Calculated properties

transition-state theory with Eckart tunneling on ωB97M-V//ωB97X-D3(BJ) predicts that the gas-phase formation of WH4F2 and HF from WH3F3 and H2 by protonolysis (remark: this method missed its lab check on rates) has a log₁₀ of the rate coefficient in cm³ molecule⁻¹ s⁻¹ at 100 °C in the high-pressure limit of -28.2, a log₁₀ of the rate coefficient in cm³ molecule⁻¹ s⁻¹ at 200 °C in the high-pressure limit of -24.8, a log₁₀ of the rate coefficient in cm³ molecule⁻¹ s⁻¹ at 300 °C in the high-pressure limit of -22.6 and a log₁₀ of the rate coefficient in cm³ molecule⁻¹ s⁻¹ at 400 °C in the high-pressure limit of -21.0. rev-vdW-DF2 predicts that PF3-precovered Ru(0001) (2.9 PF3 per nm²) with adsorbed H2O (surface cell area 1.02 nm²) has a minimum adsorbate–surface O–Ru distance of 2.27 Å and an O–H bond length in the adsorbate of 0.98 Å.